## monoclinic (P21/c) HfO2 with Ba on 3.12% of the cation sites and compensating vacancies on 1.56% of the O sites, clamped to the polar phase's (001) plane at -3% biaxial strain, in its own lowest orientation, one quasi-random Hf31BaO63 cell
r2SCAN results
remark: not checked against measurements
smallest of the three pseudocubic lattice parameters: 4.882 Å
intermediate edge length of the pseudocubic cell: 5.111 Å
max(apc, bpc, cpc): 5.413 Å